Calculated properties

We ran DLPNO-CCSD(T)/CBS//B3LYP-D4 plus ωB97M-V/SMD solvation on aqueous-phase Si–N bond scission by HF + H3O⁺ in the SiCN model cluster SiF3-NHCH3 (3 additional explicit water molecules, 1 M preassociated etchant, associative pathway) (remark: this method missed its lab check; no saddle was found, so a constrained structure stands in for it) and found that its relative Gibbs energy of TS2 (Si-F formation and H transfer, 25 °C, separated reactants = 0) is -31.3 kJ/mol.
When the reaction Hf(NH3)(Cp)* → Hf(NH2)(Cp)* + H* on Hf/N-terminated HfN(100) is calculated with harmonic transition-state theory on RPBE//rev-vdW-DF2 (remark: the barrier may be too low, as DFT didn't follow the whole path), the log10 of the forward rate constant in s⁻¹ at 200 °C is 9.2, the log10 of the forward rate constant in s⁻¹ at 300 °C is 9.7, the log10 of the forward rate constant in s⁻¹ at 400 °C is 10.0 and the log10 of the backward rate constant in site⁻¹ s⁻¹ at 300 °C and unit coverages is -7.4.
When the surface reaction NbBr5_ad → NbBr4_ad + Br_ad on Si-terminated NbSi2(10-12) in the presence of 16.9 coadsorbed Nb per nm² (supercell area of 1.53 nm²) is calculated with rev-vdW-DF2 (remark: this method missed its lab check on clean surfaces' barriers; the surface itself rearranges; a bond is so stretched that an adsorbate may be little more than its pieces; the layer rearranges into a lower form than its reference; an adsorbed state may be short-lived; it may split as it lands; counts from the reactant's rearranged layer; the layer is metastable; only an estimate, as no saddle converged; the top lies below the separated reactants or products), the activation energy from the adsorbed reactant is -0.05 eV.
When Fe on Al's site in InAl3P4 (P-43m) (an ordered alloy) is calculated with DD-RSH-CAM (remark: less sure for a partly filled d or f shell; this method missed its lab check), the charge-state transition level (-1/0) referenced to the VBM is 1.08 eV and the charge-state transition level (-1/0) under the CBM is 1.47 eV.
We ran GGA-PBEsol on Ga migration by the interstitial mechanism in CaF2 (Fm-3m) (path: the lowest for long-range travel, charge +3) (remark: depends on the cell's size; not checked against measurements) and found that its lowest principal value of the migration dipole tensor, P_saddle − ⟨P_ground⟩ with the ground state averaged over its orientations (positive when it dilates the lattice) is 0.9 eV, its intermediate principal value of the saddle-point elastic dipole tensor relative to the orientation-averaged ground state (positive = expansive) is 3.1 eV and its largest principal value of the saddle-point elastic dipole tensor relative to the orientationally averaged ground-state dipole tensor (positive for lattice expansion) is 19.5 eV.
We ran HSE06 ΔSCF on r2SCAN+rVV10 geometries on an N atom (bonded to 2 C and Al; accepting an H bond from O; one of 3 alike) of intact adsorbed Al(NMe2)3 on hydroxylated α-Al2O3(0001) termination with 15.3 μ-OH/nm² (at a coverage of 0.73/nm²) (remark: its lab check passed, but had no case like this) and found that its N 1s core ionization energy (relative to the vacuum level of the surface with no adsorbate, calibrated using one experimental peak) is 401.71 eV.
When Mg/W co-substituted Pca2₁ ZrO2 (Mg on 6.25% of cation sites, W on 6.25% of cation sites) (0 GPa, one Zr28Mg2W2O64 quasirandom supercell, lowest of the unconstrained ferroelectric switching paths found, 32 formula units) is calculated with r²SCAN (remark: not checked against measurements), the polarization reversal barrier is 11.9 meV per formula unit.
We ran rev-vdW-DF2 on Ta(HI)(NH)I4(ads) on nitrogen-terminated ε-TaN(10-11) (remark: this method missed its lab check; some starts fell apart, so it may be short-lived) and found that its ΔEf [Ta(s), HI(g), NH3(g), H2(g) reference] is -6.95 eV.
When a defect pair of an interstitial Cr atom and a substitutional Zn atom in diamond cubic Si (spin-polarized, total moment 4 μB at charge state 0 and 5 μB at charge state -1) is calculated with HSE06 + one-dimensional multiphonon theory (remark: the carrier changes its orbital on the way; depends on where the coupling is taken; such values missed their lab check badly, and real capture can be far faster), the direct multiphonon electron capture cross-section at 300 K, charge state 0 is 4.8e-16 cm², the direct multiphonon electron capture cross-section at 150 K, charge state 0 is 1.7e-16 cm², the direct multiphonon electron capture cross-section at 450 K, charge state 0 is 7.9e-16 cm², the direct multiphonon rate coefficient for electron capture at T = 300 K into the defect with initial charge q = 0 is 9.9e-09 cm³/s and the Ea of the electron capture cross section around 300 K, defect initially in charge state 0 is 0.04 eV.
We ran GGA-PBEsol on Ti-site-substituted PbTiO3 in the perovskite structure (2 Zr per 8 f.u.) (single SQS, relaxed to zero stress) (remark: not checked against measurements; functionals give different forms of the perovskite cell) and found that its total energy minus the combined energy of 0.75 PbTiO3 and 0.25 PbZrO3, each in the perovskite structure is 28.4 meV per formula unit.
When an O atom (bonded to 4 In; 2.61 Å from the defect) at an O vacancy holding one H (charge -1; as H on metal; the missing O was bonded to 2 In and 1 Ga; nearest metals In at 1.8 Å, In at 1.8 Å, Ga at 2.1 Å, In at 3.1 Å and Ga at 3.2 Å) in amorphous 4:2:3 indium-gallium-zinc oxide is calculated with LAK on r2SCAN geometries (remark: such values missed their lab check; a learned potential made the glass; it may ionize in a larger cell; metals trap two of the electrons, and in HSE06 such forms are almost never as stable as charge +1), the electric quadrupole coupling constant C_Q of the O-17 nucleus is 1.83 MHz.
When polar orthorhombic (Pca21) ZrO2 with Ca on 3.12% of the cation sites and W on 3.12% of the cation sites (stress-free, one quasi-random Zr30CaWO64 cell) is calculated with HSE (remark: not checked against measurements), the calculated band gap (counting any defect levels) is 4.11 eV.